Simulation summary

Ti2Sr3O6 (I4/mmm, #139) was studied in SevenNet-0 (machine-learned potential), where its G_H equals 54.00 GPa, its VRH-averaged elastic modulus E equals 139.1 GPa, its C11 equals 207.4 GPa, its C12 equals 91.27 GPa, its C13 equals 65.69 GPa and its C33 equals 146.8 GPa.

Within PET-OMat-S (machine-learned potential), Mn4WNb (P-3m1, #164) is found to have a G_H of 74.61 GPa, a VRH-averaged elastic modulus E of 201.7 GPa, a C11 of 332.5 GPa, a C12 of 182.5 GPa, a C13 of 170.1 GPa and a C33 of 327.9 GPa.

Within MACE-MPA-0 (machine-learned potential), Al2Rh6B (Fm-3m, #225) is found to have a G_H of 77.76 GPa, a VRH-averaged elastic modulus E of 208.0 GPa, a C11 of 294.5 GPa, a C12 of 172.6 GPa, a C44 of 91.50 GPa and a Voigt-Reuss-Hill Poisson ratio ν_VRH of 0.337.

Within SevenNet-l3i5 (machine-learned potential), GaNi2ZrHfSb (Fdd2, #43) is found to have a G_H of 37.04 GPa, a VRH-averaged elastic modulus E of 101.5 GPa, a maximum phonon frequency at Γ (simulation cell) of 226.3 cm-1, a ΔH_mix relative to Zr2Ni2GaSb (I-42d) and Hf2Ni2GaSb (I-42d) of 0.827 meV/atom, a Voigt-Reuss-Hill Poisson ratio ν_VRH of 0.370 and a longitudinal sound velocity v_l (polycrystalline) of 4.551 km s⁻¹.

MoTi3 (Fm-3m, #225) was studied in PET-OMat-S (machine-learned potential), where its G_H equals 2.43 GPa, its VRH-averaged elastic modulus E equals 7.26 GPa, its maximum phonon frequency at Γ (simulation cell) equals 221.8 cm-1, its Voigt-Reuss-Hill Poisson ratio ν_VRH equals 0.490, its longitudinal sound velocity v_l (polycrystalline) equals 4.602 km s⁻¹ and its transverse elastic wave velocity in the polycrystal equals 0.634 km s⁻¹.

CdBe2HgTe4 (I-4) was studied in SevenNet-l3i5 (machine-learned potential), where its G_H equals 17.80 GPa, its VRH-averaged elastic modulus E equals 46.92 GPa, its C11 equals 60.42 GPa, its C12 equals 34.41 GPa, its C13 equals 35.40 GPa and its C33 equals 55.43 GPa.

Ba2VSeS3 (P21) was studied in PET-OMat-S (machine-learned potential), where its G_H equals 11.59 GPa, its VRH-averaged elastic modulus E equals 30.10 GPa, its maximum phonon frequency at Γ (simulation cell) equals 433.5 cm-1, its ΔH_mix relative to Ba2VS4 (P21/m) and Ba2VSe4 (P21/m) equals 11.13 meV/atom, its Voigt-Reuss-Hill Poisson ratio ν_VRH equals 0.299 and its longitudinal sound velocity v_l (polycrystalline) equals 3.155 km s⁻¹.

Sn6Te2Se3 (C2) was studied in PET-OMAD-S (machine-learned potential), where its G_H equals 14.37 GPa, its VRH-averaged elastic modulus E equals 38.34 GPa, its maximum phonon frequency at Γ (simulation cell) equals 148.0 cm-1, its Voigt-Reuss-Hill Poisson ratio ν_VRH equals 0.334, its longitudinal sound velocity v_l (polycrystalline) equals 2.966 km s⁻¹ and its transverse elastic wave velocity in the polycrystal equals 1.480 km s⁻¹.

Within PET-MAD-S 1.6 (machine-learned potential), IrRhAl6 (C2/m) is found to have a G_H of 59.59 GPa, a VRH-averaged elastic modulus E of 156.0 GPa, a maximum phonon frequency at Γ (simulation cell) of 426.2 cm-1, a ΔH_mix relative to IrAl3 (P63/mmc) and RhAl3 (P63/mmc) of 0.040 meV/atom, a Voigt-Reuss-Hill Poisson ratio ν_VRH of 0.309 and a longitudinal sound velocity v_l (polycrystalline) of 5.891 km s⁻¹.

Al3In2RhY3 (P-62m, #189) was studied in PET-MAD-S 1.6 (machine-learned potential), where its G_H equals 50.77 GPa, its VRH-averaged elastic modulus E equals 125.0 GPa, its C11 equals 126.3 GPa, its C12 equals 38.57 GPa, its C13 equals 58.69 GPa and its C33 equals 135.6 GPa.

Ir3Ti4 (P-1, #2) was studied in MACE-MPA-0 (machine-learned potential) (remark: doubtful), where its G_H equals 37.11 GPa, its VRH-averaged elastic modulus E equals 104.6 GPa, its Voigt-Reuss-Hill Poisson ratio ν_VRH equals 0.409, its longitudinal sound velocity v_l (polycrystalline) equals 4.471 km s⁻¹, its transverse elastic wave velocity in the polycrystal equals 1.754 km s⁻¹ and its Debye temperature from elastic constants equals 239.4 K.

Within PET-MAD-S 1.6 (machine-learned potential), PtMoVTi (F-43m, #216) is found to have a G_H of 74.89 GPa, a VRH-averaged elastic modulus E of 200.0 GPa, a C11 of 277.1 GPa, a C12 of 165.0 GPa, a C44 of 90.90 GPa and a Voigt-Reuss-Hill Poisson ratio ν_VRH of 0.335.

Zn2Ca2AsPH2 (Cm, #8) was studied in PET-OMat-S (machine-learned potential), where its G_H equals 40.66 GPa, its VRH-averaged elastic modulus E equals 98.27 GPa, its maximum phonon frequency at Γ (simulation cell) equals 1357 cm-1, its ΔH_mix relative to CaZnPH (P63mc) and CaZnAsH (P63mc) equals 2.036 meV/atom, its Voigt-Reuss-Hill Poisson ratio ν_VRH equals 0.208 and its longitudinal sound velocity v_l (polycrystalline) equals 5.411 km s⁻¹.

Within MACE-MPA-0 (machine-learned potential), BiSr2KO5 (Immm, #71) is found to have a G_H of 36.74 GPa, a VRH-averaged elastic modulus E of 95.00 GPa, a Voigt-Reuss-Hill Poisson ratio ν_VRH of 0.293, a longitudinal sound velocity v_l (polycrystalline) of 4.888 km s⁻¹, a transverse elastic wave velocity in the polycrystal of 2.645 km s⁻¹ and a Debye temperature from elastic constants of 337.3 K.

Zn2Hg2S3Te (P3m1, #156) was studied in DFT-PBEsol, where its G_H equals 16.79 GPa, its VRH-averaged elastic modulus E equals 45.92 GPa, its C11 equals 77.50 GPa, its C12 equals 45.40 GPa, its C13 equals 42.98 GPa and its C33 equals 108.7 GPa.

BeMnTe2 (Cm, #8) was studied in DFT-HSE06 (remark: not the ground state), where its G_H equals 22.41 GPa, its VRH-averaged elastic modulus E equals 58.28 GPa, its maximum site-projected spin moment equals 4.663 μB, its Voigt-Reuss-Hill Poisson ratio ν_VRH equals 0.300, its longitudinal sound velocity v_l (polycrystalline) equals 4.008 km s⁻¹ and its transverse elastic wave velocity in the polycrystal equals 2.142 km s⁻¹.

Within MACE-MPA-0 (machine-learned potential), AuCaSrAsO6 (Cm, #8) is found to have a G_H of 24.62 GPa, a VRH-averaged elastic modulus E of 68.03 GPa, a maximum phonon frequency at Γ (simulation cell) of 668.3 cm-1, a ΔH_mix relative to Sr2AuAsO6 (C2/m) and Ca2AuAsO6 (C2/m) of 7.475 meV/atom, a Voigt-Reuss-Hill Poisson ratio ν_VRH of 0.382 and a longitudinal sound velocity v_l (polycrystalline) of 4.571 km s⁻¹.

BiCuSe2 (Pnma, #62) was studied in SevenNet-l3i5+D3(BJ) (machine-learned potential), where its G_H equals 12.44 GPa, its VRH-averaged elastic modulus E equals 34.48 GPa and its Voigt-Reuss-Hill Poisson ratio ν_VRH equals 0.386.

Zn2NiSc3 (P2/m, #10) was studied in MACE-MPA-0 (machine-learned potential), where its G_H equals 43.56 GPa, its VRH-averaged elastic modulus E equals 109.8 GPa, its Voigt-Reuss-Hill Poisson ratio ν_VRH equals 0.260, its longitudinal sound velocity v_l (polycrystalline) equals 5.146 km s⁻¹, its transverse elastic wave velocity in the polycrystal equals 2.929 km s⁻¹ and its Debye temperature from elastic constants equals 372.1 K.

Y2MgGeO6 (R-3, #148) was studied in SevenNet-0 (machine-learned potential), where its G_H equals 63.92 GPa, its VRH-averaged elastic modulus E equals 165.4 GPa, its C11 equals 262.6 GPa, its C12 equals 118.2 GPa, its C13 equals 57.98 GPa and its C33 equals 224.3 GPa.

Zn2STe (I-42d) was studied in PET-MAD-S 1.6+D3(BJ) (machine-learned potential), where its G_H equals 28.31 GPa, its VRH-averaged elastic modulus E equals 73.62 GPa, its C11 equals 84.96 GPa, its C12 equals 49.12 GPa, its C13 equals 49.78 GPa and its C33 equals 84.87 GPa.

Within PET-MAD-S 1.6 (machine-learned potential), Fr4Zn2Cd2Sb3As (Imm2) is found to have a G_H of 11.84 GPa, a VRH-averaged elastic modulus E of 30.42 GPa, a maximum phonon frequency at Γ (simulation cell) of 190.7 cm-1, a ΔH_mix relative to Fr2ZnCdAs2 (P-6m2) and Fr2ZnCdSb2 (P-6m2) of 20.90 meV/atom, a Voigt-Reuss-Hill Poisson ratio ν_VRH of 0.284 and a longitudinal sound velocity v_l (polycrystalline) of 2.550 km s⁻¹.

Within DFT-r2SCAN, Cd2ZnMg3Se3Te3 (Cm, #8) is found to have a G_H of 17.04 GPa, a VRH-averaged elastic modulus E of 45.46 GPa, a maximum phonon frequency at Γ (simulation cell) of 262.6 cm-1, a Voigt-Reuss-Hill Poisson ratio ν_VRH of 0.334, a longitudinal sound velocity v_l (polycrystalline) of 3.853 km s⁻¹ and a transverse elastic wave velocity in the polycrystal of 1.925 km s⁻¹.

Zr4ScN4 (I4/m, #87) was studied in PET-MAD-S 1.6 (machine-learned potential), where its G_H equals 133.8 GPa, its VRH-averaged elastic modulus E equals 325.6 GPa, its C11 equals 365.8 GPa, its C12 equals 104.6 GPa, its C13 equals 88.31 GPa and its C33 equals 430.4 GPa.

Cu3Ag5 (R3m, #160) was studied in PET-OMat-S (machine-learned potential), where its G_H equals 27.22 GPa, its VRH-averaged elastic modulus E equals 74.95 GPa, its C11 equals 148.8 GPa, its C12 equals 85.52 GPa, its C13 equals 72.15 GPa and its C33 equals 155.4 GPa.

Zr2BrCl3I4 (P1) was studied in PET-OMat-S+D3(BJ) (machine-learned potential), where its G_H equals 5.69 GPa, its VRH-averaged elastic modulus E equals 14.43 GPa, its maximum phonon frequency at Γ (simulation cell) equals 371.6 cm-1, its ΔH_mix relative to ZrBr2I2 (C2/c) and ZrCl2I2 (C2/c) equals 0.888 meV/atom and its Voigt-Reuss-Hill Poisson ratio ν_VRH equals 0.268.

Within PET-MAD-S 1.6 (machine-learned potential), W2Ta12TiZr (Fm-3, #202) is found to have a G_H of 66.04 GPa, a VRH-averaged elastic modulus E of 174.4 GPa, a maximum phonon frequency at Γ (simulation cell) of 258.2 cm-1, a ΔH_mix relative to TiTa6W (Pm-3) and ZrTa6W (Pm-3) of -10.33 meV/atom, a Voigt-Reuss-Hill Poisson ratio ν_VRH of 0.321 and a longitudinal sound velocity v_l (polycrystalline) of 4.046 km s⁻¹.

Within MACE-MPA-0 (machine-learned potential), Ti3Cr3Si2 (R32) is found to have a G_H of 101.4 GPa, a VRH-averaged elastic modulus E of 257.2 GPa, a maximum phonon frequency at Γ (simulation cell) of 339.6 cm-1, a ΔH_mix relative to Ti3Si (Pm-3n) and Cr3Si (Pm-3n) of -44.09 meV/atom, a Voigt-Reuss-Hill Poisson ratio ν_VRH of 0.268 and a longitudinal sound velocity v_l (polycrystalline) of 7.548 km s⁻¹.

AgPd8 (I4/mmm, #139) was studied in EAM (force field), where its G_H equals 45.93 GPa, its VRH-averaged elastic modulus E equals 127.2 GPa, its C11 equals 257.8 GPa, its C12 equals 125.2 GPa, its C13 equals 165.8 GPa and its C33 equals 219.3 GPa.

PbSnIn2Au8Sb4 (Cmmm, #65) was studied in PET-OMat-S (machine-learned potential), where its G_H equals 8.16 GPa, its VRH-averaged elastic modulus E equals 23.49 GPa, its maximum phonon frequency at Γ (simulation cell) equals 129.6 cm-1, its ΔH_mix relative to Au4InSnSb2 (I4/mmm) and Au4InPbSb2 (I4/mmm) equals -3.322 meV/atom, its Voigt-Reuss-Hill Poisson ratio ν_VRH equals 0.440 and its longitudinal sound velocity v_l (polycrystalline) equals 2.600 km s⁻¹.

Y2STeSe (Cm, #8) was studied in MACE-MPA-0+D3(BJ) (machine-learned potential), where its G_H equals 13.22 GPa, its VRH-averaged elastic modulus E equals 34.28 GPa, its maximum phonon frequency at Γ (simulation cell) equals 271.5 cm-1, its ΔH_mix relative to Y2SSe2 (R3m) and Y2STe2 (R3m) equals 13.30 meV/atom and its Voigt-Reuss-Hill Poisson ratio ν_VRH equals 0.296.

Within PET-OMat-S (machine-learned potential), NiTa2Ge (P2_1/m, #11) is found to have a G_H of 63.56 GPa, a VRH-averaged elastic modulus E of 171.3 GPa, a Voigt-Reuss-Hill Poisson ratio ν_VRH of 0.348, a longitudinal sound velocity v_l (polycrystalline) of 4.548 km s⁻¹, a transverse elastic wave velocity in the polycrystal of 2.196 km s⁻¹ and a Debye temperature from elastic constants of 294.5 K.